DFT results

formula & symmetry & case & method & remark & result \\
\hline
Sc2Se3 & - & point defect Cd_Sc in a sheet, 1 in 14 & DFT (r2SCAN) & doubtful & workfunction 6.78 eV \\
tetragonal AgAs2PdSr & P4/nmm & (100) surface plane, 6.6 Å film & MS-B86bl & - & workfunction 4.01 eV \\
Cr2Pd2C & R-3m & (10-11) surface, 9.6 Å film & DFT (r2SCAN) & doubtful & N(E) within ~0.2 eV of EF 0.712 states/eV per atom; spin polarisation of the electronic states near the Fermi level 30.96 %; largest atomic spin magnetic moment 2.747 Bohr magnetons \\
orthorhombic AgAuBa2Te6Y2 & Amm2 & - & DFT (r2SCAN) & - & formation energy from the elements -1.48 eV atom⁻¹ \\
tetragonal GeMo2Si3 & P4mm & (110) surface plane, 9.1 Å film & rev-vdW-DF2 & doubtful: it includes the strain energy of another functional's geometry & specific surface energy 2.31 J/m^2 \\
tetragonal IOPu & P4/nmm & nanosheet, 1 layer & DFT (LDA) & - & magnetic moment 1.67 μ_B/atom \\
Fe6SiGe2 & P-62m & - & DFT-PBEsol & - & magnetic moment 1.32 μ_B/atom \\
rhombohedral ClF6Na3Sn2 & R-3c & - & r²SCAN+rVV10 & doubtful: it includes the strain energy of another functional's geometry & formation energy from the elements -2.61 eV atom⁻¹ \\
rhombohedral Ba8Pt3Rh & R-3m & neutral point defect V_Ba (next to 2 Pt and 1 Rh), 24-atom cell, from the pure elements & DFT-PBEsol & - & E_f 2.69 eV \\
tetragonal Al4FeGe2Sc2 & I4/mmm & (001) surface plane, 9.4 Å film & DFT (LDA) & doubtful: it includes the strain energy of another functional's geometry & specific surface energy 0.98 J/m^2 \\
tetragonal Hg2Rh & P4/mmm & point defect Mg_Hg, 1 in 16 & HSE12s & - & N(E) within ~0.4 eV of EF 0.280 states/eV per atom \\
monoclinic Pb5Se6Sn & P2/m & - & DFT (r2SCAN) & - & V/N 29.1 Å³ per atom \\
rhombohedral Au3CuMg4 & R-3m & point defect Pd_Au (14-fold site), 1 in 12 & WC & - & N(E) within ~0.4 eV of EF 0.275 states/eV per atom \\
HfMgZn & - & slab model of the (100) surface, about 8 Å thick, with Cd for the outermost Mg & DFT-PBEsol & - & mean nearest-neighbor separation 2.804 angstrom; vertical distance between the top and bottom atoms 6.895 angstrom; nearest-neighbour distance from a substitution site to the rest of the slab 2.694 angstrom \\
hexagonal AlCOY & P6_3mc & point defect Si_C, 1 in 8 & DFT (r2SCAN) & - & computed maximum gap around the Fermi energy 0.954 eV; computed HOMO-LUMO gap 0.954 eV \\
CsYMnBr6 & P312 & (11-20) surface, 14.0 Å film & DFT (LDA) & - & largest atomic spin magnetic moment 4.322 Bohr magnetons \\
La2TiRh4Si3 & C222 & As substituting for Si (4-fold site), 1 in 9 & DFT (r2SCAN) & - & cell length a 5.888 angstrom; lattice parameter b 5.886 angstrom; lattice constant c 10.36 angstrom; mean dopant–neighbour distance over the 4 closest atoms 2.565 angstrom; atomic volume change ΔΩ/Ω0 0.300 % \\
tetragonal AlPt3 & I4/mcm & point defect Ni_Al, 1 in 8 & DFT-PBEsol & - & N(E) within ~0.4 eV of EF 0.764 states/eV per atom; spin polarisation of the electronic states near the Fermi level -9.23 %; total magnetic moment per cell 1.226 Bohr magnetons; largest atomic spin magnetic moment 0.716 Bohr magnetons \\
monoclinic C2S2Sc8SeTe & C2/m & - & DFT (r2SCAN) & - & ρ 3.716 g cm⁻³; mean nearest-neighbor separation 2.403 angstrom; cell length a 12.79 angstrom; lattice parameter b 7.267 angstrom; lattice constant c 7.639 angstrom; conventional unit cell angle β 124.5 ° \\
tetragonal BaPtZn3 & I4mm & neutral point defect V_Zn (5-fold site), 25-atom cell & DFT-PBEsol & - & N(E) within ~0.4 eV of EF 0.473 states/eV per atom \\
rhombohedral PtTeY2 & R3m & (11-20) surface plane, 10.3 Å film & hybrid DFT (HSE06) & - & workfunction 3.32 eV \\
hexagonal Bi2CoIn6 & P-62m & (10-10) surface plane, 13.8 Å film & r²SCAN+rVV10 & - & workfunction 4.31 eV \\
hexagonal PPb3Zr5 & P6_3/mcm & point defect S_P, 1 in 4 & MS1 & doubtful: it includes the strain energy of another functional's geometry & energy of substitution -0.34 eV \\
tetragonal Cd2Hg2SeTe3 & P-4m2 & - & vdW-DF2 & - & elastic stiffness constant C33 36.53 GPa; elastic stiffness constant C44 14.50 GPa; ν (Hill average) 0.347 \\